formula  space group  system  theory  result
monoclinic scandium oxyfluoride  P21/c  -  r²SCAN+rVV10  elongation of the equilibrium shape 1.001; flatness of the equilibrium shape 1.27; share of the equilibrium shape on its main form of face 44 %; mean surface energy of the equilibrium shape 1.10 J/m²; formation energy of a 5 nm particle -4.025 eV per atom; sphericity of the equilibrium shape 0.89
V4Pd5  I4/mmm  -  DFT-r2SCAN  mean energy of a set of vacancies 1.70 eV
K4CdAs2  R-3m  -  DFT-r2SCAN  formation energy -0.55 eV/atom
Cu2TeCl2  R3  -  r²SCAN+rVV10  net magnetic moment 0.00 μB/atom
Y3Mg2CrS8  R-3m  -  DFT-HSE06  calculated band gap 2.30 eV
Ca4Zr3TiO12  P-1  -  DFT-r2SCAN  electron self-trapping energy 0.43 eV; depth of the self-trapped electron's level 1.28 eV; self-trapping energy of an electron on a metal or metalloid 0.43 eV
Y12Ni6Cd  Im-3  -  DFT-r2SCAN  volume 24.2 Å³/atom
InMo3S3  P63/m  (11-20) slab  DFT-r2SCAN  surface energy 0.16 J/m2